Calculated properties

ZrF₄(1̄11) in the β phase, ligand transfer F* + BCl3 → Cl* + BFCl2, which hands Cl to a top Zr atom (originally bonded to 6 F), 1.80 nm² cell | rev-vdW-DF2//r2SCAN+rVV10 (remark: r2SCAN+rVV10 missed its lab check on barriers) | activation barrier relative to the adsorbed state: 0.47 eV | transition-state energy relative to the separated reactants: 0.08 eV | reverse activation barrier relative to the adsorbed products: 0.67 eV | E_a,overall (largest rise from any state to a later one, incl. desorption): 0.47 eV
otherwise clean GaP(001) with the (2×4) mixed-dimer reconstruction, reaction H* + H* → H2(g) (recombinative desorption) at the two atoms of one dimer (Ga-H and P-H), 2.36 nm² cell | r2SCAN+rVV10 (remark: this method missed its lab check on barriers; a higher saddle may lie on the way; the surface rearranged as it relaxed) | activation energy: 1.38 eV | E_a,rev (from adsorbed products): 0.86 eV
Si₀.₅Ge₀.₅(100)-2×1 with one Cl saturating the dangling bond of each dimer atom, etch step (*Ge)SiCl3 → *GeCl + SiCl2(g) (SiCl2 leaving; once the site has reacted with 2 HCl), at the Si that starts bonded to Cl at 2.03, Cl at 2.03, Cl at 2.04 and Ge at 2.43 Å, whose 2.03 Å bond breaks, whose 2.43 Å bond breaks, 1.22 nm² cell | HSE06-D3(BJ)//r2SCAN+rVV10 with a ωB97M-V cluster correction (remark: r2SCAN+rVV10 missed its lab check on barriers; includes the strain of a crowded layer; one random arrangement of the alloy) | activation energy: 2.02 eV
pristine Cu(111), reaction SiMe2(C2H4CF3)(NMe2) → C7H15F3NSi* + H* (by C-H scission; SiMe2(C2H4CF3)(NMe2) = (dimethylamino)dimethyl(3,3,3-trifluoropropyl)silane), 0.88 nm² cell | rev-vdW-DF2//r2SCAN+rVV10 (remark: r2SCAN+rVV10 missed its lab check on barriers; crowded by its periodic images) | activation energy from the adsorbed state: 0.89 eV | transition-state energy relative to the separated reactants: 0.10 eV
hydroxylated monoclinic ZrO₂(001) with 7.5 bridging OH/nm², reaction O-Hf(NEtMe)3* + H2O → O-Hf(NEtMe)2(OH)* + HNEtMe (co-reactant's ligand exchange; following O-H* + Hf(NEtMe)4 → O-Hf(NEtMe)3* + HNEtMe; the grafted Hf is bonded to two O and one OH of the surface), 1.07 nm² cell | ωB97M-V//r2SCAN+rVV10 (remark: r2SCAN+rVV10 missed its lab check on barriers; a higher saddle may lie on the way; the barrier may be largely the molecule's release from another site) | activation barrier relative to the adsorbed state: 0.83 eV | transition-state energy relative to the separated reactants: -0.11 eV | E_a,rev (from adsorbed products): 1.20 eV
bare monoclinic HfO2(-111), reaction SiMe2(NMe2)2 → SiMe2(NMe2)* + NMe2* (dissociative adsorption), 1.31 nm² cell | r2SCAN+rVV10 (remark: this method missed its lab check on barriers; the saddle may be that of another motion) | activation barrier relative to the adsorbed state: 0.37 eV | transition-state energy relative to the separated reactants: -1.60 eV | activation energy for the back reaction: 0.41 eV | effective energy barrier (largest climb from any state to any later state on the path): 0.37 eV
otherwise clean Si(001)-(2×1) surface, reaction AsH* → As* + H* (decomposition of an adsorbed fragment; the group's H moves to a surface Si atom that is two bonds from its site) bridging the two atoms of one dimer (Si and Si), 2.36 nm² cell | r2SCAN+rVV10 (remark: this method missed its lab check on barriers; a spin crossing wasn't calculated; the path was followed in a higher electronic state) | activation energy: 0.75 eV
otherwise Cl-passivated Ge(001)-2×1 surface, reaction Si2H6(g) → Si2H5* + H* (dissociative adsorption) at the two atoms of one dimer (bare Ge and bare Ge), 2.56 nm² cell | RPBE//r2SCAN+rVV10 (remark: r2SCAN+rVV10 missed its lab check on barriers) | activation barrier relative to the adsorbed state: 0.60 eV | transition-state energy relative to the separated reactants: 0.70 eV | activation energy for the back reaction: 1.46 eV | effective energy barrier (largest climb from any state to any later state on the path): 0.70 eV
otherwise hydrogen-covered 4H-SiC(112̄0), reaction SiCl4(g) → SiCl3* + Cl* (dissociative adsorption; SiCl3 goes to the C atom and Cl to the Si atom) at two bonded surface atoms (bare Si and bare C), 1.07 nm² cell | ωB97M-V//r2SCAN+rVV10 (remark: r2SCAN+rVV10 missed its lab check on barriers) | activation barrier relative to the adsorbed state: 0.50 eV | transition-state energy relative to the separated reactants: -0.09 eV | activation energy for the back reaction: 1.68 eV | effective energy barrier (largest climb from any state to any later state on the path): 0.50 eV
β-Si₃N₄(101̄0) with respective NH₂ and NH surface densities of 4.5 and 4.5 nm⁻², reaction NH2* + aniline → NHPh* + NH3 (surface group's replacement), 1.32 nm² cell | rev-vdW-DF2//r2SCAN+rVV10 (remark: not checked against measurements) | energy barrier relative to the adsorbed reactants: 1.60 eV | transition-state energy relative to the separated reactants: 0.78 eV | activation barrier for the reverse reaction, starting from the adsorbed products: 1.18 eV | overall ΔE‡ including the desorption step (greatest rise from any state to any that follows it): 1.60 eV
amorphous InGaZnO4 with 6.9 OH per nm², reaction O-H* + AlMe3 → O-AlMe2* + CH4 (first ligand exchange), 1.16 nm² cell | ωB97M-V//r2SCAN+rVV10 (remark: r2SCAN+rVV10 missed its lab check on barriers; one patch of a glass that a learned potential made) | activation barrier relative to the adsorbed state: 0.58 eV | transition-state energy relative to the separated reactants: -1.21 eV | E_a,rev (from adsorbed products): 2.14 eV
pristine Mo(110), reaction WF6 → WF5* + F*, 1.12 nm² cell | r2SCAN+rVV10 (remark: this method missed its lab check on barriers; a higher saddle may lie on the way; a lower path may exist; the adsorbed molecule has a nearly broken bond) | activation energy from the adsorbed state: 0.68 eV
SiO₂(0001) (α-quartz, 9.7 geminal SiOH/nm²), etch step (*O)2Si(OH)2 + HCOOH(g) → (*O)Si(OCHO)(OH)2 + *OH (HCOOH breaking the Si-O back bond), 1.44 nm² cell | HSE06-D3(BJ)//r2SCAN+rVV10 (remark: r2SCAN+rVV10 missed its lab check on barriers) | activation barrier relative to the adsorbed reactants: 2.30 eV | transition-state energy relative to the separated reactants: 1.69 eV | energy barrier for the reverse reaction: 0.47 eV
clean NiO(100), etch step *Ni + *OH + HBr(g) → *Ni-Br + H2O(g) (HBr turning OH into H2O; once the site has reacted with 1 HBr), 1.38 nm² cell | HSE06-D3(BJ)//r2SCAN+rVV10 (remark: not checked against measurements; a barrierless path may exist; no Hubbard U) | activation barrier relative to the adsorbed state: 0.81 eV | transition-state energy relative to the separated reactants: 0.10 eV | reverse activation barrier relative to the adsorbed products: 0.17 eV
(011̄2) facet of InF₃, ligand transfer F* + Si(CH3)4 → CH3* + SiF(CH3)3, which hands CH3 to a top In atom (originally bonded to 6 F), 1.17 nm² cell | ωB97M-V//r2SCAN+rVV10 (remark: r2SCAN+rVV10 missed its lab check on barriers; a lower path may exist) | activation barrier relative to the adsorbed state: 0.89 eV | transition-state energy relative to the separated reactants: 0.48 eV | reverse activation barrier relative to the adsorbed products: 1.54 eV | E_a,overall (largest rise from any state to a later one, incl. desorption): 1.03 eV
Ru(0001)-(2×2)-O surface (0.25 ML, hcp sites), reaction MoO2Cl2 → MoO2Cl* + Cl* (dissociative adsorption), 1.01 nm² cell | RPBE//r2SCAN+rVV10 (remark: r2SCAN+rVV10 missed its lab check on barriers; a barrierless path may exist; the path was followed in a higher electronic state) | activation barrier relative to the adsorbed state: 0.25 eV | transition-state energy relative to the separated reactants: 0.16 eV | activation energy for the back reaction: 0.20 eV